Calculated properties

With PET-OMAD-S (machine-learned potential), we obtain for wurtzite gallium arsenide (P6$_{3}$mc) a formation energy of -0.31 eV atom⁻¹. In the lab, GaAs (F-43m) shows a formation enthalpy of -17 kcal/mol (298 K).

Calculations on LaPbAlNbO$_{6}$ (P4/nmm) with DFT (PBE) yield a formation energy of -2.55 eV atom⁻¹.

Calculations on AgAuS (Pnma) with DFT (PBEsol) yield a formation energy of 0.05 eV atom⁻¹.

With r2SCAN meta-GGA, we obtain for Ge$_{5}$Sn (I-4m2) a formation energy of 0.04 eV atom⁻¹.

With DFT (PBEsol), we obtain for IrCo4 (I4/mmm) a formation energy of 0.07 eV atom⁻¹.

With MACE-MPA-0 (machine-learned potential), we obtain for Ni$_{6}$MgAlC$_{2}$ (P4/mmm) a formation energy of -0.20 eV atom⁻¹.

Calculations on Nb4Pt3P8 (P-4m2) with r2SCAN meta-GGA (remark: doubtful: it includes the strain energy of another functional's geometry) yield a formation energy of -0.48 eV atom⁻¹.

Calculations on Ca$_{2}$BiNbO$_{6}$ (Amm2) with r2SCAN+rVV10 yield a formation energy of -2.58 eV atom⁻¹.

Calculations on Ti5Pt5Ge3Si2 (R3m) with LAK (remark: doubtful: it includes the strain energy of another functional's geometry) yield a formation energy of -0.97 eV atom⁻¹.

Calculations on P$_{3}$Sb (Pm) with DFT-LDA yield a formation energy of 0.11 eV atom⁻¹.

Calculations on NbWO$_{4}$ (Cm) with DFT (PBE) (remark: doubtful: it includes the strain energy of another functional's geometry) yield a formation energy of -2.09 eV atom⁻¹.

Calculations on PbCd3S4 (R3m) with SevenNet-0 (machine-learned potential) yield a formation energy of -0.58 eV atom⁻¹.